| compound | space group | functional | remark | mixing energy relative to Sr3LaIn4 and Ba3LaIn4 in the P4/mmm structure [meV/atom] |
|---|---|---|---|---|
| Ba3In8La2Sr3 | I4/mmm, #139 | HSEsol | doubtful: the cell and its end members may not have kept one structure | 1.488 |
| Ba5In8La2Sr | I4/mmm, #139 | SevenNet-0 (machine-learned potential) | doubtful: the cell and its end members may not have kept one structure | -0.887 |